Calculated properties

Formula	Space group	Case	Functional	Remark	Result
GeAsSe	Pnna, #52	Sb on the Se site (Sb_Se)	DD-RSH-CAM	this method missed its lab check	transition level above valence band (+1/0) 0.79 eV; transition level below conduction band (+1/0) 1.69 eV; transition level above valence band (0/-1) 1.48 eV; transition level below conduction band (0/-1) 1.00 eV
GaN (gallium nitride)	-	vacancy-H pair (V_N–H_i), spin-polarized, total moment 0 μB at charge state +2 and 1 μB at charge state +1	HSE06	one charge is never the lowest (negative U)	transition level above valence band (+2/+1) 2.53 eV; transition level below conduction band (+2/+1) 0.68 eV
wurtzite BeO	P63mc	C on O's site	DD-RSH-CAM	an unsure finite-size correction; the carriers may be the host's own; a charge may not be stable; the host's gap may be too wide	transition level above valence band (+6/+4) 2.21 eV; transition level below conduction band (+6/+4) 9.46 eV
alpha-quartz silica	P3221, #154	Os on the Si site (Os_Si), spin-polarized, total moment 2 μB at charge state +2 and 1 μB at charge state +1	HSE06	the spin is unsure	transition level above valence band (+2/+1) 0.91 eV; transition level below conduction band (+2/+1) 6.91 eV
Al interstitial in a-MgSiO3	-	average of the lowest-energy sites of the cells	r2SCAN+rVV10 on r2SCAN geometries	not checked against measurements; a learned potential made the glass; charge or spin leaves the guest in some cells	transition level above valence band (+1/0) 3.98 eV
zircon-type ZrSiO4	-	P on the Zr site (P_Zr)	DD-RSH-CAM	this method missed its lab check	transition level above valence band (+1/-1) 3.72 eV; transition level below conduction band (+1/-1) 4.26 eV
ZnInGaO4 (indium gallium zinc oxide)	R3m, #160	interstitial Na (Na_i)	HSE06 + a hydrogenic model with r2SCAN's band mass	a lower state may be missing; the host's gap may be too narrow; this method missed its lab check	transition level above valence band (+1/0) 3.03 eV; transition level below conduction band (+1/0) 0.03 eV
monoclinic zirconia	-	Pd on the Zr site (Pd_Zr)	HSE06	less sure for a partly filled d or f shell; the host's gap may be too narrow	transition level above valence band (-2/-3) 4.18 eV; transition level below conduction band (-2/-3) 1.08 eV; transition level above valence band (-3/-4) 4.95 eV; transition level below conduction band (-3/-4) 0.32 eV
4H-silicon carbide	-	B-F pair (B_C–F_C), ground-state configuration in each charge state	HSE06	its two charges lie on unlike sites or axes; not checked against measurements	transition level above valence band (+2/0) 1.45 eV; pressure coefficient of the transition level's height above the valence band (+2/0) -1 meV/GPa; pressure coefficient of the transition level's depth below the conduction band (+2/0) 3 meV/GPa
diamond (carbon)	-	Hf at a substitutional site (Hf_C), spin-polarized, total moment 1 μB at charge state +1 and 0 μB at charge state 0	r²SCAN	this method missed its lab check	transition level above valence band (+1/0) 0.14 eV; transition level below conduction band (+1/0) 4.22 eV
2H-tungsten disulfide	P63/mmc, #194	Pd on the W site (Pd_W)	DD-RSH-CAM	less sure for a partly filled d or f shell; a charge may not be stable	transition level above valence band (-1/-2) 1.42 eV; transition level below conduction band (-1/-2) 0.20 eV
Al7BN8	Cm, #8	W on the Al site (W_Al), chemically ordered alloy, 4b site, 4 N neighbors, mean bond length 1.90 Å	G₀W₀@r2SCAN + r2SCAN relaxation energies	spin-orbit coupling matters here, and is left out; less sure for a partly filled d or f shell; an unsure finite-size correction; the host's gap may be too narrow; not converged with the cell's size; not checked against measurements	transition level above valence band (+3/+2) 2.45 eV
Si (silicon)	-	Au-In pair (Au_Si–In_Si), spin-polarized, total moment 2 μB at charge state 0 and 1 μB at charge state -1	HSE06	the spin is unsure	transition level above valence band (0/-1) 0.64 eV; transition level below conduction band (0/-1) 0.50 eV
manganese atom replacing zirconium in a free-standing 1T-ZrS2 monolayer	-	-	dielectric-dependent range-separated hybrid r2SCAN	the defect holds the carrier little better than the perfect sheet does; one charge is never the lowest in HSE06 (negative U); such values missed their lab check	transition level above valence band (+1/0) 0.08 eV; transition level below conduction band (+1/0) 2.78 eV; transition level relative to the vacuum level (+1/0) -7.43 eV
Ge (germanium)	-	vacancy-O pair (V_Ge–O_i), ground-state configuration in each charge state	r²SCAN	-	transition level above valence band (-1/-2) 0.42 eV; pressure coefficient of the transition level's height above the valence band (-1/-2) 18 meV/GPa; pressure coefficient of the transition level's depth below the conduction band (-1/-2) 28 meV/GPa
interstitial O in amorphous In-Ga-Zn-O with an In:Ga:Zn atomic ratio of 4:1:1	-	at a site where it rests at charge 0 as a peroxide ion, with O bonded to Zn at 2.08 Å, In at 2.16 Å, and O bonded to In at 2.18 Å, In at 2.31 Å, Zn at 2.36 Å	r²SCAN	a learned potential made the glass; not checked against measurements, and a related check on crystals missed; one site in one model	transition level above valence band (0/-2) 0.77 eV
1T-hafnium disulfide	-	Ge on the S site (Ge_S)	DD-RSH-CAM	a charge may not be stable	transition level above valence band (-1/-2) 1.79 eV; transition level below conduction band (-1/-2) 0.26 eV
hafnon (hafnium silicate)	-	Mn on the Hf site (Mn_Hf), ground-state configuration in each charge state	DD-r2SCAN	not checked against measurements	transition level above valence band (0/-1) 1.73 eV; pressure coefficient of the transition level's height above the valence band (0/-1) 16 meV/GPa; pressure coefficient of the transition level's depth below the conduction band (0/-1) 8 meV/GPa
B-tantalum pentoxide	C2/c, #15	Ag on the Ta site (Ag_Ta)	HSE06	not converged with the cell's size; less sure for a partly filled d or f shell; the carriers may be the host's own; a charge may not be stable; the host's gap is unsure	transition level above valence band (+4/+3) 0.71 eV; transition level below conduction band (+4/+3) 4.05 eV
Rh on Pt's site in free-standing monolayer 1T-PtS2	-	-	r2SCAN+rVV10	such values missed their lab check	transition level above valence band (+1/0) -0.20 eV; transition level below conduction band (+1/0) 2.26 eV; transition level relative to the vacuum level (+1/0) -6.88 eV; transition level above valence band (0/-1) 0.75 eV; transition level below conduction band (0/-1) 1.32 eV; transition level relative to the vacuum level (0/-1) -5.93 eV
tetragonal barium titanate	P4mm, #99	W on the Ba site (W_Ba)	HSE06	the perfect host is probably unstable at 0 K; spin-orbit coupling matters here, and is left out; less sure for a partly filled d or f shell; a charge may not be stable; the host's gap is unsure	transition level above valence band (+4/+3) 2.34 eV; transition level below conduction band (+4/+3) 1.03 eV; transition level above valence band (+3/+2) 2.55 eV; transition level below conduction band (+3/+2) 0.81 eV
cubic boron arsenide	-	Co on the B site (Co_B)	HSE06	less sure for a partly filled d or f shell; a charge may not be stable; this method missed its lab check	transition level above valence band (+1/0) 0.02 eV; transition level below conduction band (+1/0) 1.80 eV
β-silicon nitride	-	As on the Si site (As_Si), N↑ − N↓ equivalent to 1 μB at q = 0 and 0 μB at q = -1, higher-lying local minimum at q = 0	HISS	it has rearranged away from the named sites; one charge is never the lowest (negative U); this method missed its lab check	transition level above valence band (0/-1) 2.27 eV; transition level below conduction band (0/-1) 4.36 eV
InP (indium phosphide)	-	interstitial Al (Al_i)	HSE06 + a hydrogenic model with r2SCAN's band mass	a lower state may be missing; this method missed its lab check	transition level above valence band (+1/0) 1.42 eV; transition level below conduction band (+1/0) 0.00 eV
CO on P's site in free-standing monolayer phosphorene	-	-	HSE06	depends on the cell's size; such values missed their lab check	transition level above valence band (+1/0) -0.31 eV; transition level below conduction band (+1/0) 1.91 eV; transition level relative to the vacuum level (+1/0) -5.77 eV
interstitial C inside the layer in free-standing monolayer 2H-MoTe2	-	-	HSE06	the defect holds the carrier little better than the perfect sheet does; such values missed their lab check	transition level above valence band (0/-1) 1.73 eV; transition level below conduction band (0/-1) -0.16 eV; transition level relative to the vacuum level (0/-1) -3.49 eV; transition level above valence band (-1/-2) 1.76 eV; transition level below conduction band (-1/-2) -0.19 eV; transition level relative to the vacuum level (-1/-2) -3.45 eV
corundum (alumina)	-	F-N pair (F_O–N_O), ground-state configuration in each charge state	DD-r2SCAN	the pair may not be bound; its two charges lie on unlike sites or axes; not checked against measurements	transition level above valence band (+2/+1) 1.67 eV; pressure coefficient of the transition level's height above the valence band (+2/+1) -12 meV/GPa; pressure coefficient of the transition level's depth below the conduction band (+2/+1) 63 meV/GPa
tetragonal magnesium fluoride	-	Ga on the Mg site (Ga_Mg)	r2SCAN with HSE06 band edges	the host's gap may be too narrow; this method missed its lab check	transition level above valence band (+1/-1) 6.99 eV; transition level below conduction band (+1/-1) 2.48 eV
Se on N's site in free-standing monolayer h-BN	-	-	HSE06	such values missed their lab check	transition level above valence band (+1/0) 3.09 eV; transition level relative to the vacuum level (+1/0) -3.47 eV; transition level above valence band (0/-1) 4.50 eV; transition level relative to the vacuum level (0/-1) -2.07 eV
ScAl7N8	Cm, #8	Mg on the Al site (Mg_Al), ordered-alloy cell, site 2a, N coordination number 4, mean interatomic distance to these N atoms 1.91 Å	HSE06	the host's gap may be too narrow; not checked against measurements	transition level above valence band (0/-1) 0.79 eV; transition level below conduction band (0/-1) 4.59 eV
monoclinic hafnium oxide	P21/c, #14	W-H pair (W_Hf–H_i), ground-state configuration in each charge state	r²SCAN	not checked against measurements	transition level above valence band (+1/0) 2.52 eV; pressure coefficient of the transition level's height above the valence band (+1/0) -6 meV/GPa; pressure coefficient of the transition level's depth below the conduction band (+1/0) 12 meV/GPa
ordinary-density a-SiO2 from a bond-switching model, with one extra Ga atom	-	average of the lowest-energy sites of the cells	HSE06 on r2SCAN geometries	not checked against measurements; the glass is a bond-switching model	transition level above valence band (+3/+1) 0.98 eV; transition level above valence band (+1/0) 5.73 eV